molybdenum mononitride (MoN) [No. 62], Be solute, rich limits from the elemental reference phases or the onset of spontaneous vacancy formation, neglecting secondary compound phases by RPBE on r2SCAN geometries (remark: the same calculation in r2SCAN missed its lab check; the perfect host can distort, which makes this less sure; this route is in doubt) => activation energy for Mo-vacancy-mediated diffusion at equilibrium under Mo-rich conditions, referenced to the most stable site 2.39 eV, activation energy for Mo-vacancy-mediated diffusion at equilibrium under N-rich conditions, referenced to the most stable site 1.95 eV